Calculated properties

Crystal  Symmetry  Method  Remark  Maximum site-projected spin moment [μB]
ZnMn3Te4  R3m  HSE12s  not the ground state  4.610
MgFeF6  R-3  DFT-PBEsol  -  3.164